DFT results

When the (110) facet of cubic Fr₂KAlCl₆ (francium potassium aluminum chloride) (Fm3̄m, cubic) (11.2-Å-thick slab) is calculated with HSE, the CBM depth below vacuum is 2.0 eV.